{"compound": "orthorhombic SnHfO4", "space_group": "Cmmm", "method": "DFT (r2SCAN)", "κ_lat along the a axis at 300 K from the phonon Boltzmann equation in r2SCAN [W/m-K]": 27.14, "κph(300 K) parallel to b from the Peierls–Boltzmann equation at the r²SCAN level [W/m-K]": 25.41, "c-axis lattice thermal conductivity at 300 K from the Boltzmann transport equation with r2SCAN [W/m-K]": 46.83, "Λ at κ_cum/κL = 0.5 (r2SCAN phonon BTE, 300 K) [nm]": 75.6, "isotopically pure average lattice thermal conductivity at 300 K (r2SCAN, BTE) [W/m-K]": 33.75, "four-phonon scattering fraction for heat-carrying modes at 300 K from the Boltzmann transport equation with r2SCAN [%]": 3.6}
{"compound": "monoclinic GaCuTeS", "space_group": "Cc", "method": "HSEsol, of the electrons alone, at long wavelengths", "linear birefringence": 0.029, "n": 2.860}
{"compound": "Rb2BaNb2O7", "space_group": "Fmm2", "system": "(100) surface", "method": "DFT (r2SCAN)", "E_vac − E_VBM [eV]": 3.70}
{"compound": "cubic Ni6La12Sb(110) surface", "space_group": "Im-3", "system": "non-spin-polarized", "method": "DFT (r2SCAN)", "remark": "perhaps lowered by a distortion", "surface energy γ [J/m²]": 0.76}